## Ca2SnS4 (I-42d, No. 122)
TASK results
theoretical TASK lowest direct band gap minus fundamental band gap: 0.00 eV

## Ba3Sr5Si16 (Pm, No. 6)
TASK results
theoretical TASK lowest direct band gap minus fundamental band gap: 0.16 eV

## P2SeS4 (I-4)
TASK results
theoretical TASK lowest direct band gap minus fundamental band gap: 0.02 eV

## CaGeO3 garnet
TASK results
theoretical TASK lowest direct band gap minus fundamental band gap: 0.07 eV

## VPO5 (P-1, No. 2)
TASK results
theoretical TASK lowest direct band gap minus fundamental band gap: 0.02 eV